## Mg2ZnO3 [Ama2], (010) surface, 4.0 Å film
r²SCAN+D3(BJ)-ATM results
electron affinity χ: 3.10 eV